Simulation summary

an O vacancy in the near-interface region of the SiO$_{2}$/4H-SiC stack with polar interfaces, model 3 (0.8 Å into a-SiO$_{2}$ from interface 1, SiO$_{2}$/4H-SiC(0001) (Si face)) was studied in HSE06 (remark: one site in one model; shallow levels aren't counted), where its stable charge across the gap of 4H-SiC equals 0.00 e.